DFT results

crystal  space group  case  method  result  lab value
BaSrPdAl  R3m  (11-20) face, 6.6 Å thin film  PBEsol  density of states within about 0.2 eV of the Fermi energy 0.993 states/eV per atom  -
TaCoCuAl  P4mm  (110) surface, 4.0 Å film  r²SCAN  density of states within about 0.2 eV of the Fermi energy 0.817 states/eV per atom  -
UPS  P4/nmm  -  r²SCAN  density of states within about 0.2 eV of the Fermi energy 0.894 states/eV per atom; spin polarization near EF 72.48 %; largest local spin magnetic moment μ_spin 2.207 μ_B  ordered moment 1.6 μB (ZrSiS type, for U)
La2PtPd2  Immm  -  rev-vdW-DF2  density of states within about 0.2 eV of the Fermi energy 0.581 states/eV per atom  -